DFT (r2SCAN) predicts that In1 Mg2 Sr6 (Fmmm, No. 69) (remark: metallic, and in good metals electrons carry most of the heat) has a bulk-to-shear modulus ratio of 1.52, a longitudinal speed of sound of 3.33 km/s, a transverse sound velocity of 1.97 km/s, a Debye velocity of 2.18 km/s, a Debye temperature (Θ<sub>D</sub>) of 187 K and a minimum phonon thermal conductivity of 0.33 W m⁻¹ K⁻¹. DFT (r2SCAN) gives Na1 P1 Si1 (Cmcm, No. 63) an absorptive part of the interband relative permittivity at 3 eV of 3.1 and an absorptive part of the interband relative permittivity at 5 eV of 14. DFT (r2SCAN) gives Cu1 Ir1 Mg1 Sn1 (F-43m, No. 216) an unscreened plasma energy of the conduction electrons of 6.80 eV, an opaque-surface solar absorptance α<sub>sol</sub> of 36 %, a luminous transmittance T<sub>lum</sub> for a 10 nm thin film of 39 % and an interband ε<sub>2</sub> averaged over 800–2500 nm of 19. DFT (r2SCAN) gives Ca5 O14 Te3 (Cmce, No. 64) an E(VB) − E(VB−1) of 0.00 eV. DFT (r2SCAN) gives Ga1 In1 Zn4 (F-43m, No. 216) a reflectivity at 450 nm of 91 %, a reflectivity at 550 nm of 92 %, a reflectivity at 633 nm of 92 % and a reflectivity at 650 nm of 92 %. r2SCAN+rVV10 gives I12 Sr7 Te1 (R-3, No. 148) a ΔH<sub>f</sub> of -1.92 eV per atom. DFT (r2SCAN) gives In2 S1 Sc2 (R-3m, No. 166) an average Bader charge of Sc of 1.47 e, an average Bader charge of In of -0.62 e and an average Bader charge of S of -1.71 e. DFT (r2SCAN) predicts that Co1 Mn2 V1 (P4/mmm, No. 123) has a ħω_p of 3.93 eV, an rms band velocity at the Fermi level of 3.71 ×10⁵ m/s, a resistivity–mean free path product (ρλ) of 13.0 ×10⁻¹⁶ Ω m², a minimum plasma frequency of 3.79 eV, a maximum plasma frequency of 4.00 eV and a resistivity–mean free path product along the best axis of 12.2 ×10⁻¹⁶ Ω m². r2SCAN+U gives V2OF5 (C2) a Curie temperature (Tc) of 36 K, a magnetic ordering temperature in the mean-field approximation of 251 K, a Weiss temperature of 204 K, a magnon energy bandwidth of 197 meV, a spin-wave exchange stiffness D of 32 meV Å² and an exchange stiffness constant of 0.38 pJ/m. r2SCAN shifted to the HSE06 gap predicts that Ba1 C2 (C2/c, No. 15) has a long-wavelength index of refraction of 1.85, a clamped-ion dielectric permittivity ε(∞) of 3.43, a refractive index at 589 nm of 1.90, a long-wavelength Δn of 0.117, an optical anisotropy Δn (589 nm) of 0.134 and a V<sub>d</sub> of 25. DFT (r2SCAN) gives B2 O7 Zn4 (C2, No. 5) an effective mass of electrons of 0.49 m0. r2SCAN+rVV10 gives Cl2 Ge1 Sr3 (Immm, No. 71) an average atomic basin volume of strontium from Bader analysis of 21.3 Å^3, an average atomic basin volume of germanium from Bader analysis of 50.6 Å^3 and an average atomic basin volume of chlorine from Bader analysis of 34.8 Å^3.